Computed values

We ran DFT-PBEsol on a S dopant on a P site (S_P) in Ir2BaP2 (space group I4/mmm, No. 139) (1 in 10) and found that its substitution energy E_sub is 0.88 eV. When GaIn3As2Sb2 (space group P3m1, No. 156) is calculated with DFT-PBE, the N(E) within ~0.4 eV of EF is 0.052 states/eV per atom. When the (0 0 1) facet of Zr2N (space group P42/mnm, No. 136) (8.2 Å film) is calculated with DFT-PBEsol, the N(E) within ~0.2 eV of EF is 0.903 states/eV per atom. When Ga substituting for Si in 3C-SiC (space group F-43m) (1 in 16) is calculated with DFT-PBE, the substitution energy E_sub is 2.61 eV.